G₀W₀@r²SCAN predicts that beta-Zn2V2O7 (C2/m, #12) has a one-shot GW band gap of 3.66 eV.
r²SCAN+rVV10 with HSE06 band edges predicts that the AlN(10-10)/CdP2(100) heterointerface, lattice match 2 has a valence band offset (AlN relative to CdP2) of -2.04 eV and a conduction band offset (AlN relative to CdP2) of 1.48 eV.